Calculated properties

Crystal, Symmetry, System, Theory, Theoretical E_g (direct) [eV]
B6AlSb7, Cm, +1.2% uniaxial strain along [100], PBE, 0.412